HSE06 run on monoclinic HfO2, tungsten substitutional on hafnium adjacent to an oxygen vacancy, charge +2, spin 1, on the O site with 3 Hf at a mean 2.08 Å, about C1 symmetry, nucleus: Hf with 7 O at 2.04 to 2.23 Å, 3.37 Å from the atom with the most spin (remark: hardly checked against measurements for such a metal; the isotropic part lacks core polarization) finished: A_iso(¹⁷⁷Hf) = 13.4 MHz, dipolar ¹⁷⁷Hf hyperfine coupling constant T (A∥ = a_iso + 2T) = 0.45 MHz